r2SCAN+rVV10 run on short-circuited metal-insulator-metal stack (metal: Pt(111), insulator: wurtzite Al0.67Sc0.33N(0001)), 8 cation planes thick, ordered alloy with zigzag chains of the rarer cation, fcc Pt strained to fit the film, single domain, with 1/3 O added for each outermost cation at its top interface, polarized away from the top interface (remark: not checked against measurements; an interface reacted) finished: out-of-plane zero-field polarization of the structure in the film's middle (counted from the layered hexagonal structure) = 110.8 μC/cm², electric displacement field in the film's middle = 112.9 μC/cm², out-of-plane strain in the film's middle (relative to the bulk at the same in-plane lattice) = 0.5 %